r2SCAN+rVV10 gives AuCa6Sb2 in P-62m, #189 a density of states at the Fermi level with spin-orbit coupling of 0.15 per eV per atom. r²SCAN predicts that Al3IrNi2Sc3 in P-62m, #189 has a density of states at the Fermi level with spin-orbit coupling of 0.78 per eV per atom and a cohesive energy with SOC of 4.98 eV atom⁻¹. r²SCAN predicts that Ta2Mn3Se8 in Pbam, #55 has a density of states at the Fermi level with spin-orbit coupling of 0.20 per eV per atom. r²SCAN predicts that Ba3GdRe2O9 in P63/mmc has a density of states at the Fermi level with spin-orbit coupling of 0.32 per eV per atom. r²SCAN predicts that IrEuK2O6 in Fm-3m, #225 has a density of states at the Fermi level with spin-orbit coupling of 0.48 per eV per atom. r²SCAN gives Ni13Yb4C4 in Cmmm, #65 a density of states at the Fermi level with spin-orbit coupling of 1.37 per eV per atom. r²SCAN gives Al4MoW2Ge2 in C2, #5 a density of states at the Fermi level with spin-orbit coupling of 0.30 per eV per atom. r2SCAN+rVV10 predicts that Ni2BiSe2 in P63/mmc, #194 has a density of states at the Fermi level with spin-orbit coupling of 0.43 per eV per atom. r²SCAN gives Au3AgMg4 in R-3m, #166 a density of states at the Fermi level with spin-orbit coupling of 0.28 per eV per atom. r²SCAN gives BaPtZn2 in Cmcm a density of states at the Fermi level with spin-orbit coupling of 0.43 per eV per atom. r²SCAN predicts that ZnAu2La5 in I4/mcm, #140 has a density of states at the Fermi level with spin-orbit coupling of 0.96 per eV per atom. r²SCAN gives GaAu4Ag3 in Immm, #71 a density of states at the Fermi level with spin-orbit coupling of 0.28 per eV per atom.